Crystal  Symmetry  Functional  Remark  Result
NiZr2O5  P21/c, No. 14  r2SCAN+U  -  largest atomic moment 1.67 μB; magnetisation 0.00 T; lead of parallel spins over the best other order -54 meV per magnetic atom
AlMo3O6  R-3  r²SCAN  -  largest atomic moment 0.66 μB
Y2Fe2C2H  Pmmm  r²SCAN  -  largest atomic moment 1.98 μB; magnetisation 0.00 T; size of the spin polarisation at Fermi level 0.00 %; lead of parallel spins over the best other order -170.6 meV per magnetic atom
Ca2Fe3Si4  Cmcm  r²SCAN  the magnetic order is undecided  largest atomic moment 2.41 μB; magnetisation 0.52 T; size of the spin polarisation at Fermi level 19 %; lead of parallel spins over the best other order 3 meV per magnetic atom
Mg3FeInN4  P21/c  r²SCAN  -  largest atomic moment 3.22 μB; magnetisation 0.00 T; lead of parallel spins over the best other order -582.3 meV per magnetic atom
Ag3ZnFe3F14  R-3m  r²SCAN  the magnetic order is undecided  largest atomic moment 3.98 μB; magnetisation 0.20 T; lead of parallel spins over the best other order -69 meV per magnetic atom
Mn2Au3Sb3  R3m, No. 160  r2SCAN+rVV10  -  largest atomic moment 4.27 μB; magnetisation 0.54 T; size of the spin polarisation at Fermi level 5 %; lead of parallel spins over the best other order 13 meV per magnetic atom
NiVO(AsO4)  Pnma, No. 62  r2SCAN+U  -  largest atomic moment 1.69 μB; magnetisation 0.00 T; lead of parallel spins over the best other order -5 meV per magnetic atom
Ba2CuO2(BO3)  I-42m  r²SCAN  -  largest atomic moment 0.75 μB; magnetisation 0.09 T; size of the spin polarisation at Fermi level 100 %; lead of parallel spins over the best other order 10 meV per magnetic atom
TiCrMnC  P4/nmm, No. 129  GGA-PBEsol  the magnetic order is undecided  largest atomic moment 1.33 μB; magnetisation 0.00 T; size of the spin polarisation at Fermi level 0.00 %
YCoGaTe5  C2/m, No. 12  r2SCAN+rVV10  the magnetic order is undecided  largest atomic moment 0.51 μB; magnetisation 0.01 T; size of the spin polarisation at Fermi level 47 %; lead of parallel spins over the best other order 0.0 meV per magnetic atom
TaCo3CuAs4  Pm, No. 6  r2SCAN+rVV10  -  largest atomic moment 0.92 μB; magnetisation 0.00 T; size of the spin polarisation at Fermi level 0.00 %; lead of parallel spins over the best other order -13 meV per magnetic atom
Ag4MnO3S  P1, No. 1  r2SCAN+rVV10  the magnetic order is undecided  largest atomic moment 4.22 μB; magnetisation 0.00 T; size of the spin polarisation at Fermi level 0.00 %; lead of parallel spins over the best other order -32 meV per magnetic atom
Hf2VAu  P4/nmm, No. 129  r²SCAN  -  largest atomic moment 0.91 μB; magnetisation 0.03 T; size of the spin polarisation at Fermi level 11 %; lead of parallel spins over the best other order -6 meV per magnetic atom
Zr4Mn  I4/m  r²SCAN  -  largest atomic moment 3.20 μB; magnetisation 0.00 T; size of the spin polarisation at Fermi level 0.00 %; lead of parallel spins over the best other order -32 meV per magnetic atom
SrTaSO7  P-1  r²SCAN  -  largest atomic moment 0.61 μB; magnetisation 0.00 T; lead of parallel spins over the best other order -2 meV per magnetic atom
SrCo6O11  P63/mmc  r2SCAN+U  -  largest atomic moment 2.34 μB; magnetisation 0.00 T; lead of parallel spins over the best other order -5 meV per magnetic atom
SrMo2O5  Cm, No. 8  r²SCAN  -  largest atomic moment 0.63 μB; magnetisation 0.00 T; size of the spin polarisation at Fermi level 0.00 %
Bi2Cu2O5  Pbcm, No. 57  r2SCAN+rVV10  -  largest atomic moment 0.59 μB; magnetisation 0.00 T; lead of parallel spins over the best other order -64 meV per magnetic atom
V8Mn5Al3  R3m, No. 160  r²SCAN  -  largest atomic moment 3.15 μB; magnetisation 0.59 T; size of the spin polarisation at Fermi level 23 %
Cr5Po2Te6  P-3m1, No. 164  r²SCAN  -  largest atomic moment 3.44 μB; magnetisation 0.49 T; size of the spin polarisation at Fermi level 49 %; lead of parallel spins over the best other order 16 meV per magnetic atom
La2Co2S5  Pbam, No. 55  r2SCAN+rVV10  -  largest atomic moment 2.09 μB; magnetisation 0.00 T; lead of parallel spins over the best other order -57.5 meV per magnetic atom
AgMn4AsTe3  Pmm2, No. 25  r2SCAN+rVV10  -  largest atomic moment 4.16 μB; magnetisation 0.00 T; lead of parallel spins over the best other order -328 meV per magnetic atom
ScMn3Si  Cmcm, No. 63  r²SCAN  -  largest atomic moment 3.65 μB; magnetisation 0.00 T; size of the spin polarisation at Fermi level 0.00 %
CuAu2O4  Fddd  r²SCAN  -  largest atomic moment 0.58 μB; magnetisation 0.00 T; lead of parallel spins over the best other order -20 meV per magnetic atom
CaMn2As2  I4/mmm, No. 139  r²SCAN  -  largest atomic moment 3.81 μB; magnetisation 0.00 T; lead of parallel spins over the best other order -393 meV per magnetic atom
Ti2VTeSe4  P-1, No. 2  r2SCAN+rVV10  -  largest atomic moment 2.31 μB; magnetisation 0.00 T; size of the spin polarisation at Fermi level 9 %; lead of parallel spins over the best other order -84 meV per magnetic atom
Cr3WO6  R-3, No. 148  r2SCAN+U  -  largest atomic moment 2.48 μB; magnetisation 0.00 T; lead of parallel spins over the best other order -85 meV per magnetic atom
NiFeAl2S5  R3m, No. 160  r2SCAN+rVV10  -  largest atomic moment 3.34 μB; magnetisation 0.14 T; lead of parallel spins over the best other order -140 meV per magnetic atom
Ni3VO5  Pca21, No. 29  r2SCAN+U  -  largest atomic moment 1.69 μB; magnetisation 0.00 T; lead of parallel spins over the best other order -51 meV per magnetic atom
RuV2O7  Cmmm, No. 65  r2SCAN+rVV10  -  largest atomic moment 0.43 μB; magnetisation 0.00 T; lead of parallel spins over the best other order -37.8 meV per magnetic atom
Ni6MoO9  R-3, No. 148  r2SCAN+U  -  largest atomic moment 1.66 μB; magnetisation 0.00 T; lead of parallel spins over the best other order -55 meV per magnetic atom